{"compound": "TbNi2Ge2", "space_group": "I4/mmm", "method": "r2SCAN meta-GGA", "net magnetic moment μ [μB/atom]": 1.25}
{"compound": "Co₂FePt", "space_group": "I4̄m2", "method": "GGA-PBEsol", "net magnetic moment μ [μB/atom]": 1.58}
{"compound": "MnSe", "space_group": "P6₃/mmc", "system": "(112̄0)-oriented surface, film 3.8 angstroms in thickness", "method": "GGA-PBEsol", "remark": "not the ground state", "net magnetic moment μ [μB/atom]": 2.08}
{"compound": "AgCu₂Ni", "space_group": "R3m", "system": "(112̄0)-oriented surface, film 6.6 angstroms in thickness", "method": "GGA-PBEsol", "net magnetic moment μ [μB/atom]": 0.09}
{"compound": "F₆MoZn", "space_group": "C2/m", "system": "2D sheet, 1-layer", "method": "r2SCAN meta-GGA", "net magnetic moment μ [μB/atom]": 0.25}
{"compound": "CoIrNiW", "space_group": "Ama2", "method": "HSE06 hybrid DFT", "net magnetic moment μ [μB/atom]": 0.49}
{"compound": "CaMnSb₂", "space_group": "P4/nmm", "system": "(100)-oriented surface, film 6.4 angstroms in thickness", "method": "r2SCAN meta-GGA", "remark": "not the ground state", "net magnetic moment μ [μB/atom]": 0.67}
{"compound": "CoNi₂Pd", "space_group": "R3m", "method": "GGA-PBEsol", "net magnetic moment μ [μB/atom]": 0.83}
{"compound": "full-Heusler MnNi₂Sn", "system": "(110)-oriented surface, film 8.4 angstroms in thickness", "method": "GGA-PBEsol", "net magnetic moment μ [μB/atom]": 1.06}
{"compound": "Co₂Cu₅", "space_group": "Immm", "system": "(100)-oriented surface, film 3.7 angstroms in thickness", "method": "r2SCAN+rVV10", "net magnetic moment μ [μB/atom]": 0.56}
{"compound": "Al₃CuFe₂", "space_group": "P4/mmm", "system": "(110)-oriented surface, film 4.1 angstroms in thickness", "method": "HSE06 hybrid DFT", "net magnetic moment μ [μB/atom]": 0.92}
{"compound": "AlCoHfIr", "space_group": "I4̄m2", "method": "r2SCAN meta-GGA", "net magnetic moment μ [μB/atom]": 0.25}
{"compound": "double perovskite In₂MnNiO₆", "system": "(010)-oriented surface, film 8.0 angstroms in thickness", "method": "vdW-DF2", "net magnetic moment μ [μB/atom]": 0.50}
{"compound": "YZrCo2", "space_group": "P4/mmm", "method": "HSE06 hybrid DFT", "net magnetic moment μ [μB/atom]": 0.37}
{"compound": "HfTiMn2Cu8Ga4", "space_group": "I4/mmm", "method": "GAM", "net magnetic moment μ [μB/atom]": 0.52}
{"compound": "Fe3Pt", "space_group": "P63/mmc", "method": "r2SCAN meta-GGA", "net magnetic moment μ [μB/atom]": 2.31, "lab value": "Fe3Pt (Cu3Au type, Pm-3m): saturation moment per atom = 2.24 μB (0 K, ordered state)"}